{"formula": "Pd-Au-In compound PdAu3In2", "sg": "C2/m", "case": "Li replacing Au (LiAu) (next to 8 Au, 3 In and 1 Pd), 1 in 18", "xc": "DFT-r2SCAN", "density of states within about 0.4 eV of the Fermi level [states/eV per atom]": 0.290}
{"formula": "W-Rh-Sn compound WRh6Sn", "sg": "P4/mmm", "xc": "SOGGA11", "density of states within about 0.4 eV of the Fermi level [states/eV per atom]": 0.696}
{"formula": "Ti-Mo-Ni-Al compound TiMoNi2Al4", "sg": "Pmm2", "case": "W replacing Mo (WMo), 1 in 4", "xc": "DFT-PBEsol", "density of states within about 0.4 eV of the Fermi level [states/eV per atom]": 0.658}
{"formula": "C15 TaCr2", "case": "Au replacing Ta (AuTa), 1 in 8", "xc": "DFT-r2SCAN", "density of states within about 0.4 eV of the Fermi level [states/eV per atom]": 0.839}
{"formula": "Nb2W2S5Se3", "sg": "Cm", "case": "neutral missing Se atom (VSe) (site 3 of 3), 24-atom cell", "xc": "HSEsol+SOC", "density of states within about 0.4 eV of the Fermi level [states/eV per atom]": 0.336}
{"formula": "Hf2TaNbO8 (hafnium tantalum niobium oxide)", "sg": "Cmm2", "case": "neutral missing O atom (VO) (site 4 of 4), 24-atom cell", "xc": "DFT-PBEsol", "density of states within about 0.4 eV of the Fermi level [states/eV per atom]": 0.362}
{"formula": "Sc14HfTi", "sg": "Amm2", "case": "neutral Sc vacancy (site 1 of 7), 32-atom cell", "xc": "r²SCAN+SOC", "density of states within about 0.4 eV of the Fermi level [states/eV per atom]": 1.527}
{"formula": "Hf-Al-Sn compound Hf12Al3Sn", "sg": "P4/mmm", "case": "neutral missing Hf atom (VHf) (site 4 of 5), 32-atom cell", "xc": "DFT-PBEsol", "density of states within about 0.4 eV of the Fermi level [states/eV per atom]": 0.867}
{"formula": "NiCo2Ge2 (nickel cobalt germanide)", "sg": "Pmma", "xc": "DFT-PBEsol", "density of states within about 0.4 eV of the Fermi level [states/eV per atom]": 0.719}
{"formula": "Sc-Pd-Ga compound ScPdGa4", "sg": "P2_1/m", "xc": "rMS-RPBEl", "density of states within about 0.4 eV of the Fermi level [states/eV per atom]": 0.284}
{"formula": "Hf5BN4", "sg": "I4/m", "xc": "DFT-r2SCAN", "density of states within about 0.4 eV of the Fermi level [states/eV per atom]": 0.236}
{"formula": "Zr3V3C", "sg": "Fd-3m", "xc": "r²SCAN+D3(BJ)", "density of states within about 0.4 eV of the Fermi level [states/eV per atom]": 1.216}
{"formula": "Te3P4", "sg": "C2/m", "xc": "r²SCAN+D3(BJ)", "density of states within about 0.4 eV of the Fermi level [states/eV per atom]": 0.244}
{"formula": "Co-Ni compound Co3Ni", "sg": "P6_3/mmc", "case": "Pt replacing Ni (PtNi), 1 in 6", "xc": "DFT-PBEsol", "density of states within about 0.4 eV of the Fermi level [states/eV per atom]": 0.847, "spin polarisation near the Fermi level [%]": -54.25, "net spin moment of the cell [μB]": 33.41, "largest spin moment on one atom [μB]": 1.712}
{"formula": "MgLa3Pt2AuIn2", "sg": "Amm2", "case": "Ge replacing In (GeIn), 1 in 8", "xc": "DFT-PBEsol", "density of states within about 0.4 eV of the Fermi level [states/eV per atom]": 0.621}
{"formula": "ZrRh3Ge2 (zirconium rhodium germanide)", "sg": "P6_3/mmc", "xc": "DFT-r2SCAN", "density of states within about 0.4 eV of the Fermi level [states/eV per atom]": 0.322}